DFT results

crystal, space group, system, functional, remark, result
tetragonal ZrPt5Zn4, #123, -, hybrid DFT (HSE06), doubtful: it includes the strain energy of another functional's geometry, formation enthalpy -0.79 eV/atom
tetragonal CoAl3(100) surface, #136, 12.4 Å thick layer, DFT (PBEsol), -, electronic DOS in a window of about ±0.2 eV centered on the Fermi energy 0.481 states/eV per atom
FePtNi, -, "slab cut parallel to the (100) plane, film thickness ~8 Å, plane indexed on the ordered lattice", optB86b-vdW, -, magnetic moment 1.31 Bohr magnetons per atom
monoclinic SnGeSe4, #7, "neutral Ge self-interstitial, 36 atoms/cell", hybrid DFT (HSE06), -, largest host-atom relaxation distance 2.278 Å
CrAu8, I4/mmm, -, DFT (PBEsol), -, B_0 168 GPa
orthorhombic In3Ga2AlGeSb5, #42, intermediate pair, DFT (PBEsol), doubtful, E_int of the pair (< 0 for attraction) -0.024 eV
tetragonal WPd8(110) surface, #139, 11.6 Å thick layer, DFT (PBEsol), -, work function Φ 4.92 eV
Ti2N, P-31m, "(11-20) surface, 10.2 Å film", hybrid DFT (HSE06), doubtful: it includes the strain energy of another functional's geometry, E_surf 2.75 J/m2
tetragonal U2Ir2Sn, #127, -, DFT (r2SCAN), -, electronic DOS in a window of about ±0.4 eV centered on the Fermi energy 1.266 states/eV per atom; spin polarization ratio near the Fermi energy 50.18 %; maximum site-projected spin moment 1.767 μB
rhombohedral NiCu4Al2(11-20) surface, #160, 4.0 Å thick layer, hybrid DFT (HSE06), -, electronic DOS in a window of about ±0.2 eV centered on the Fermi energy 0.365 states/eV per atom
SrCaSn, -, "slab cut parallel to the (110) plane, roughly 11 Å in thickness, outermost Ca sites occupied by Pb", TASK, -, E_vac − E_CBM 2.98 eV
orthorhombic Zr5FePt2, #55, -, DFT (r2SCAN), -, length of lattice vector a 7.276 Å; cell parameter along the b axis 10.23 Å; lattice parameter c 4.252 Å; crystallographic density D_x 9.466 g/cc; mean NN distance 2.547 Å; shortest interatomic distance d_min 2.295 Å
monoclinic TaTe4, #15, "Co on the Ta site, sublattice concentration 1/6", PET-OMat-S (machine-learned potential), -, substitution energy E_sub 2.26 eV
hexagonal Mg3Hf3Zr, #176, "neutral Hf self-interstitial, 28 atoms per supercell, pure elements as reference", TM, doubtful: it includes the strain energy of another functional's geometry, defect formation energy 2.20 eV
triclinic In6NP2As3, #1, "neutral P monovacancy (site 1 of 2), 24 atoms/cell", hybrid DFT (HSE06), -, calculated gap between the highest occupied and lowest unoccupied levels 0.000 eV
hexagonal Ti2Sn(10-10) surface, #194, 4.1 Å thick layer, DFT (r2SCAN), -, calculated band gap 0.00 eV